With LAK on r2SCAN geometries, we obtain for an O atom (bonded to 1 In, 1 Ga and 1 Zn; 2.82 Å from the defect) at an O vacancy (charge +2; the missing O was bonded to 2 In and 1 Ga; nearest metals In at 2.3 Å, In at 2.5 Å, Ga at 3.0 Å, In at 3.2 Å and Ga at 3.4 Å) in amorphous InGaZnO$_4$ (a-InGaZnO$_4$) (remark: such values missed their lab check; a learned potential made the glass) an oxygen-17 quadrupolar coupling C_Q of 5.00 MHz.